Simulation summary

Within GGA-PBEsol, SnLa (P21/m, No. 11) is found to have a volume of 30.9 Å³ per atom.
Al2Ag2S3Se (C2, No. 5) was studied in HSE, where its theoretical band gap equals 2.94 eV.
InCuPd2 (I4/mmm, No. 139) was studied in HSE12, where its theoretical band gap equals 0.00 eV.
Within r²SCAN, Pb2CdSe3 (P-3m1, No. 164) is found to have a volume of 27.2 Å³ per atom.
AlGa2B2N5 (R3m, No. 160) was studied in r²SCAN, where its lowest optical phonon at the zone centre (negative if imaginary) equals 102.7 cm⁻¹.
Ti3Zr (P-6m2) was studied in HSE, where its theoretical band gap equals 0.00 eV. Measurements on Ti0.75Zr0.25 (alloy, α (hcp), P63/mmc) find a band gap of 0 eV (a metal, no gap).
Within MACE-MPA-0 (machine-learned potential), Mo3NiSe8 (R-3, No. 148) is found to have a lowest optical phonon at the zone centre (negative if imaginary) of 17.91 cm⁻¹.
Within GGA-PBEsol, Mg2CaSb2 (P-3m1, No. 164) (+1.5% uniaxial strain along [11-20]) is found to have an energy relative to the unstrained cell of 1.287 meV/atom and a uniaxial stress, positive in tension of 1.000 GPa.
BaLi4Sb2 (R-3m, No. 166) was studied in MVS, where its theoretical smallest direct gap equals 1.901 eV.
Within optB88-vdW, SnHf2S2Se4 (P3m1, No. 156) (-1.5% biaxial strain in the (0001) plane) is found to have a theoretical smallest direct gap of 1.231 eV.
YCu4Ga2 (I4/mmm) was studied in PET-OMat-S (machine-learned potential), where its lowest optical phonon at the zone centre (negative if imaginary) equals 75.94 cm⁻¹.
LaZrN2I (P21/m) (at 2 GPa) was studied in r²SCAN, where its volume equals 22.8 Å³ per atom.
Within r²SCAN, CuRu2W (Pmmm, No. 47) is found to have a formation energy of 0.07 eV per atom.
Within GGA-PBEsol, ScIrAg6 (Fm-3m) is found to have a volume of 16.7 Å³ per atom.
GaOsNbCa (F-43m, No. 216) was studied in GGA-PBEsol (remark: doubtful), where its mean electronic relative permittivity equals 32.51 and its long-wavelength refractive index (mean over directions) equals 5.702.
YInSc2N4 (C2/m, No. 12) was studied in r²SCAN, where its formation energy equals -1.56 eV per atom.
InB4P5 (R3m, No. 160) was studied in GGA-PBEsol, where its lowest optical phonon at the zone centre (negative if imaginary) equals 31.20 cm⁻¹.
M'-TaLuO4 (P2/c, No. 13) (+2.4% biaxial strain in the (100) plane) was studied in HSE, where its theoretical smallest direct gap equals 6.096 eV.
Within MACE-MPA-0 (machine-learned potential), AlZrHf2 (P4/mmm, No. 123) is found to have a shear modulus (Hill average) of 54.03 GPa, a Young's modulus (Hill average) of 141.8 GPa, an elastic constant C11 of 164.2 GPa, an elastic constant C12 of 106.8 GPa, an elastic constant C13 of 108.5 GPa and an elastic constant C33 of 159.6 GPa.
Pb2SnSi (R3m, No. 160) was studied in LDA, where its formation energy equals 0.35 eV per atom.
FeCr3W2 (Amm2, No. 38) was studied in MS1, where its formation energy equals 0.19 eV per atom.
PdMoW2 (P4/mmm, No. 123) was studied in PET-MAD-S 1.6 (machine-learned potential), where its shear modulus (Hill average) equals 78.72 GPa, its Young's modulus (Hill average) equals 213.3 GPa, its elastic constant C11 equals 324.9 GPa, its elastic constant C12 equals 237.8 GPa, its elastic constant C13 equals 187.2 GPa and its elastic constant C33 equals 328.8 GPa.
Within r²SCAN, AlMo2ZrN4 (P3m1, No. 156) is found to have a density of 6.127 g/cm³, a mean distance to the nearest neighbour of 1.936 Å, a lattice constant a of 3.150 Å, a lattice constant c of 11.55 Å and a mean distance from the Zr site to its 4 nearest neighbours of 2.088 Å.
ScBaB2O6 (R-3, No. 148) was studied in SevenNet-0 (machine-learned potential) (remark: without LO-TO splitting), where its highest zone-center phonon frequency equals 1070 cm⁻¹.
PtSnSe4 (Imma, No. 74) was studied in evGW0@r²SCAN, where its theoretical band gap equals 1.09 eV.
Within GGA-PBEsol, Al2GaP3 (Imm2, No. 44) (+3% biaxial strain in the (001) plane) is found to have an energy relative to the unstrained cell of 13.98 meV/atom and a mean in-plane stress, positive in tension of 3.566 GPa.
ZrHfO4 (I-4m2, No. 119) was studied in r²SCAN, where its lattice constant a equals 3.996 Å, its lattice constant c equals 10.60 Å, its density equals 6.550 g/cm³, its mean distance to the nearest neighbour equals 2.062 Å, its shortest distance from O to its first shell of neighbours equals 2.057 Å and its longest distance from O to its first shell of neighbours equals 2.161 Å.
Within PET-OMAD-S (machine-learned potential), CaIrAl4Si2 (P4/mmm) is found to have a lowest optical phonon at the zone centre (negative if imaginary) of 104.0 cm⁻¹.
AlB3N4 (P-43m, No. 215) was studied in DD-RSH-CAM, where its theoretical band gap equals 5.83 eV.
KPbF3 (Pmmn) was studied in r²SCAN, where its mean electronic relative permittivity equals 2.461 and its long-wavelength refractive index (mean over directions) equals 1.569.
Within rMS-RPBEl, GaAl2Au3Se6 (C2/m, No. 12) is found to have a formation energy of -0.39 eV per atom.
TaLaPb2O6 (R-3, No. 148) was studied in GGA-PBEsol, where its static dielectric constant equals 135.9.